Calculated properties

| Compound | Symmetry | Method | Remark | Enthalpy of mixing ΔH$_{mix}$ from the R$\bar{3}$m end members LaY$_{3}$Hf$_{4}$O$_{14}$ and LaY$_{3}$Zr$_{4}$O$_{14}$ [meV/atom] |
|---|---|---|---|---|
| LaY$_{3}$Hf$_{2}$Zr$_{2}$O$_{14}$ | C2/m | LAK | doubtful: it includes the strain energy of another functional's geometry | -0.081 |